At the PET-OMat-S (machine-learned potential) level, RuNi3Cu2 in P3m1 shows a formation energy of 0.10 eV/atom. At the GGA-PBEsol level, K₂LiGaAs₂ in No. 64 shows a formation energy of -0.59 eV/atom. According to GGA-PBEsol, In₃GaAl₄As₈ in No. 6 has a formation energy of -0.31 eV/atom. At the r²SCAN level, Ba2SrAu3In9 in Fmm2 shows a formation energy of -0.59 eV/atom.